We ran DFT-PBEsol on fcc zirconium and found that its density of electronic states g(E) within roughly 0.2 eV on either side of the Fermi level is 1.428 states/eV per atom, its avg. Fermi velocity vF is 5.067 10⁵ m/s, its free-carrier plasma energy averaged over all directions is 6.882 eV, its orientationally averaged ρλ figure of merit is 5.690 10⁻¹⁶ Ω m² and its structural energy difference ΔE relative to the hcp phase is 31.87 meV/atom.